DFT results

With a mean-field microkinetic model on r2SCAN+rVV10//rev-vdW-DF2 (worse than guessing on published processes), we obtain for thermal ALD of Ru on Ru(0001) from Ru(cymene)(tmm), then O2, then CH3OH (doses: 10 Pa for 2 s then 100 Pa for 10 s then 100 Pa for 10 s, with 5 s purges, cymene: p-cymene, tmm: trimethylenemethane) (remark: this model missed its lab check; the model has no sink for the precursor's carbon, so any that stays limits growth; no growth of Ru, with solid RuO2 favoured; that may be false, as this functional puts deposition too far uphill) a net Ru growth per cycle (100 °C) of 0.00 atoms/nm².